DFT results

DD-PBE0 predicts that CaZn2P2 (space group P-3m1) (+4.5% uniaxial strain along [11-20], other dimensions held) has a theoretical bandgap of 0.99 eV. PBEsol predicts that SrCaZn2Sn2 (space group P3m1, #156) has a theoretical bandgap of 0.00 eV. TPSSh predicts that CO2 (space group P42/mnm, #136) (at 2 GPa) has a theoretical bandgap of 8.03 eV. HSE06 predicts that GaAlBN3 (space group Imm2, #44) has a theoretical bandgap of 4.22 eV. rev-vdW-DF2 predicts that GeSH2 (space group Cm, #8) has a theoretical bandgap of 2.31 eV. QSGW gives SrAsH (space group P21/m) a theoretical bandgap of 1.88 eV. r2SCAN+D3(BJ)-ATM gives InGa2BSb3P (space group Cm, #8) (+2% biaxial strain in the (010) plane) a theoretical bandgap of 0.00 eV. LDA gives Tl3H2F (space group Immm, #71) (at 1.5 GPa) a theoretical bandgap of 0.00 eV. PBEsol gives SnSi9 (space group Imm2, #44) (remark: doubtful: the gap is so narrow that the bands may be crossed or inverted) a theoretical bandgap of 0.10 eV. HSE06 gives TiN (space group P63/mmc) (started as NiAs type) a theoretical bandgap of 0.00 eV. Experimentally, TiN (rock-salt (B1), Fm-3m) has a band gap of 0 eV (a metal, no gap). CAM-B3LYP gives B2AsBi (space group P-4m2, #115) a theoretical bandgap of 3.53 eV. DD-RSH-CAM gives RhAlBr6 (space group C2, #5) a theoretical bandgap of 4.19 eV. DD-r2SCANH predicts that MgCN2 (space group R-3m, #166) (+0.5% uniaxial strain along [0001]) has a theoretical bandgap of 6.51 eV. DD-r2SCANH gives InGa2AlP4 (space group P-42m, #111) a theoretical bandgap of 2.27 eV. HISS predicts that MgCd2Sn2Te5 (space group I-4m2, #119) has a theoretical bandgap of 0.55 eV. HSE06 predicts that Ag5Al (space group P4/mmm) (at 1.5 GPa) has a theoretical bandgap of 0.00 eV. HSE06 predicts that HgCdSTe (space group R3m, #160) has a theoretical bandgap of 0.00 eV. TASK predicts that Cs2SiClBr5 (space group I4mm, #107) has a theoretical bandgap of 3.51 eV. HSE06 predicts that PdNi2In (space group P4/mmm, #123) (remark: doubtful: it relaxed to a cell whose proportions differ from the given one's by over 8%) has a theoretical bandgap of 0.00 eV. HSE06 gives RbH2PO3S (space group Cm, #8) (on the lattice of KH2PO3S) a theoretical bandgap of 6.17 eV. r2SCAN+D3(BJ) predicts that C5As4 (space group R3c, #161) has a theoretical bandgap of 2.18 eV. r2SCAN0 gives PbHg2ZnTe4 (space group Pmm2) a theoretical bandgap of 1.47 eV. rVV10 predicts that arsenopyrite-type IrN2 (-1.2% uniaxial strain along [010]) has a theoretical bandgap of 0.39 eV. r2SCAN-L gives Ta3Pd2 (space group I4/mmm) (-2% biaxial strain in the (001) plane) a theoretical bandgap of 0.00 eV.